Simulation summary

* ZrRh5Al4, (101) film, about 9 Å thick (on the ordered crystal's own axes): HSEsol WF 3.74 eV
* KIn2ClBr2 (I4/mmm, No. 139): PBEsol lattice parameter a 4.533 Å, c lattice constant 19.30 Å, D_calc 3.885 g/cm^3, ⟨dNN⟩ 3.169 Å, separation of the closest pair of atoms 3.131 Å
* NbRh (P4/mmm, No. 123), tantalum at the niobium position (TaNb), substitution level 1/16: HSE06 ΔE_sub -0.27 eV
* YHfZn2 (P4/mmm, No. 123), lithium at the zinc position (LiZn), substitution level 1/16: r2SCAN+rVV10 density of electronic states g(E) within roughly 0.4 eV on either side of the Fermi level 0.662 states/eV per atom
* MgV2O5 (Cmcm, No. 63): r2SCAN+D3(BJ) ΔEf -2.72 eV atom⁻¹
* Au3In3Sb (R-3, No. 148), lead at the indium position (PbIn), substitution level 1/12: PBEsol lattice parameter a 8.275 Å, c lattice constant 16.98 Å, avg. dopant–NN distance (5 neighbors) 3.043 Å, volume change per atom 0.429 %
* Tb2Pd2In (P4/mbm, No. 127), (100) surface, 3.8 Å thick film: MACE-MPA-0 (machine-learned potential) surface formation energy 1.10 J m⁻²
* Ti4InSnC2 (P-6m2, No. 187), aluminum at the indium position (AlIn), substitution level 1/4: HSE06 (remark: doubtful: it includes the strain energy of another functional's geometry) ΔE_sub -0.03 eV